Simulation summary

Rb2TeO2F4 (space group I4/m), -2.4% uniaxial strain along [001]
functional: MS-PBEl
energy relative to the unstrained structure: 0.930 meV per atom
stress along the uniaxial loading direction (positive for tension): -0.374 GPa